substitutional B at a Si dangling-bond site with two C and one N back bonds near the nitrided SiO<sub>2</sub>/4H-SiC(11-20) interface, interface 1, depth 0.7 Å on the 4H-SiC side by HSE06 hybrid DFT (remark: one site in one model) → total spin magnetization in charge state 0 0.00 μB, d(B–N), shortest bond of the B atom, q = 0 1.503 Å, net atomic charge on the B atom from IAO population analysis, charge state 0 0.31 e
V_O–S pair near the monoclinic HfO<sub>2</sub>(001)/amorphous SiO<sub>2</sub> heterointerface, 0.7 Å inside the m-HfO<sub>2</sub> layer, measured from interface 1 by HSE06 hybrid DFT (remark: one site in one model; the defect moves or rebonds away from this site; its depth differs with its charge) → total spin magnetization in charge state +6 0.00 μB, d(S–O), shortest bond of the S atom, q = +6 1.494 Å, net atomic charge on the S atom from IAO population analysis, charge state +6 1.78 e